Compound, Space group, Method, Result
LiCoPdF6, "R3, rhombohedral", PBE, largest atomic magnetic moment 2.70 Bohr magnetons; magnetization 0.21 T
Y2Cr3O12, R32, r²SCAN+U, cell volume per atom 19.7 Å3/atom
LiNbVF6, P42nm, r²SCAN+U, calculated smallest direct gap 0.70 eV
RbIn3S4, "I422, tetragonal", r²SCAN+rVV10, cell volume per atom 25.7 Å3/atom
K2NiPdF6, "P4/nbm, tetragonal", r²SCAN+U, calculated smallest direct gap 1.86 eV
PuSc2Ru, "Cmmm, orthorhombic", PBE, magnetization M 0.00 μ_B/atom
CsGaB2O5, "Fdd2, orthorhombic", r²SCAN+rVV10, ρ_calc 3.52 g/cm^3; atomization energy per atom 5.83 eV atom⁻¹
CdCr2Te4, Fd-3m, PBE, ρ_calc 6.03 g/cm^3; energy relative to competing phases 10 meV/atom; atomization energy per atom 2.93 eV atom⁻¹; density of states at the Fermi level 0.05 per eV per atom